First-principles data

Crystal  Space group  System  experimental value  Functional  Result
AuCu3-type YIn$_{3}$ (111)  Pm$\bar{3}$m, no. 221  10.7 Å thick  -  PBE  surface formation energy 0.7 J/m2
tetragonal CoPt$_{3}$Ni$_{2}$  P4/mmm, no. 123  -  -  PBEsol  lowest zone-centre optic mode frequency (negative when imaginary) 70.94 cm⁻¹
quartz (silica)  P3$_{2}$21, no. 154  -  SiO2 (amorphous): electron mass = 0.5 m_e (film, tunnelling effective mass, thermally grown thin oxide, Fowler-Nordheim tunnelling)  rSCAN  electron band mass 0.49 m₀
hexagonal CdZn$_{2}$Se$_{3}$  P6$_{3}$mc, no. 186  -  -  PBEsol+U  theoretical largest gap near E$_{F}$ 0.884 eV; theoretical electronic gap between occupied and empty levels 0.884 eV